First-principles data

Crystal & Symmetry & System & Theory & Remark & Result \\
\hline
KYSiS4 & P21 & Zr substituting for Y, 1 in 4 & r²SCAN+D3(BJ) & - & net μ$_{spin}$ per cell 1 Bohr magnetons; maximum local spin moment 0.582 Bohr magnetons \\
trigonal SnAlO$_3$ & #162 & Zn substitutional on Al, 1 in every 6 substituted & mBEEF & - & net μ$_{spin}$ per cell 1 Bohr magnetons; maximum local spin moment 0.136 Bohr magnetons \\
rhombohedral barium hafnium sulfide (BaHfS$_3$) & #167 & neutral Ba-site vacancy, 30-atom host supercell & r²SCAN+rVV10 & doubtful: the moment doesn't fit the electron count, so bands are partly filled on this k-mesh & net μ$_{spin}$ per cell 1.82 Bohr magnetons; maximum local spin moment 0.257 Bohr magnetons \\
rhombohedral Zn$_4$Mg$_3$Se$_7$ & #160 & Bi substitutional on Se (site 7 of 7), 1 in every 21 substituted & optB88-vdW & - & net μ$_{spin}$ per cell 1 Bohr magnetons; maximum local spin moment 0.557 Bohr magnetons \\
tetragonal ZrBa$_6$O$_8$ & #139 & K substitutional on Ba, 1 in every 12 substituted & optB88-vdW & doubtful: the moment doesn't fit the electron count, so bands are partly filled on this k-mesh & net μ$_{spin}$ per cell 0.638 Bohr magnetons; maximum local spin moment 0.066 Bohr magnetons \\
rhombohedral VGa$_3$O$_7$ & #160 & Ge substitutional on Ga, 1 in every 9 substituted & DFT-PBEsol & - & net μ$_{spin}$ per cell 0.999 Bohr magnetons \\
stannite copper zinc tin sulphide & - & Ta substitutional on Sn, 1 in every 4 substituted & PBEsol+U & doubtful & net μ$_{spin}$ per cell 0.480 Bohr magnetons; maximum local spin moment 0.277 Bohr magnetons \\
Ca2Al2O5 & Ima2 & Ti substituting for Al (4-fold site), 1 in 8 & DFT-r2SCAN & - & net μ$_{spin}$ per cell 1 Bohr magnetons; maximum local spin moment 0.618 Bohr magnetons \\